Calculated properties

r2SCAN+rVV10 gives one Cd atom on free-standing monolayer 1T-PtSe2 with one Pt vacancy (where it lands from below) a net atomic charge of Cd from Bader analysis of 0.62 e, a m_Hirshfeld(Cd) of 0.07 Bohr magnetons, a total spin moment of the cell of 2 Bohr magnetons, a minimum Cd–Pt separation of 2.67 angstrom and a minimum Cd–Se separation of 2.68 angstrom.

r2SCAN gives Cd diffusion by exchange with a vacancy in hafnium nitride (space group Fm-3m, No. 225) (Hf-site substitutional–vacancy pair, vacancy also on the Hf site) a QTAIM (Bader) net atomic charge of Cd at the saddle point of 0.94 e, a local magnetic moment on Cd in the transition state of 0 Bohr magnetons, a saddle-point relaxation volume of 7.7 Å^3, a shortest Cd–N separation in the transition-state geometry of 2.18 angstrom and a shortest Cd–Hf separation in the transition-state geometry of 2.64 angstrom.

r2SCAN predicts that interstitial Cd (Cd_i) diffusion in Ta5N6 (space group P63/mcm, No. 193) has a QTAIM (Bader) net atomic charge of Cd at the saddle point of 1.03 e, a local magnetic moment on Cd in the transition state of 0 Bohr magnetons, a saddle-point relaxation volume of 20.5 Å^3 and a shortest Cd–N separation in the transition-state geometry of 2.04 angstrom.